Calculated properties

Ga5N2P2As (No. 44), (100) surface plane, 5.5 Å thick | LDA | E_vac − E_CBM: 4.8 eV
Li5CuO4 (No. 2), (100) surface plane, 13.2 Å thick | HSE06 | E_vac − E_CBM: 2.7 eV
BiSF, oxygen-on-sulfur substitution (OS) in a sheet, 25% O doping | MS0 (remark: doubtful) | E_vac − E_CBM: 5.2 eV
Fr4RbBr5 (Immm), (010) surface, 10.9 Å film | sX-LDA | E_vac − E_CBM: 1.9 eV
AsSe2 (No. 12), freestanding sheet, number of layers: 3 | PBEsol+D3 | E_vac − E_CBM: 4.4 eV
lithium niobate-type MgTiO3, (11-20) surface plane, 10.1 Å thick | HISS | E_vac − E_CBM: 3.4 eV
CaCuBi (P63mc), (10-10) surface, 4.0 Å film | r²SCAN | E_vac − E_CBM: 3.0 eV
Li2BrI (No. 122), (110) surface plane, 4.3 Å thick | PBEsol (remark: doubtful: this method may have relaxed the cell to another structure than the given one) | E_vac − E_CBM: 2.1 eV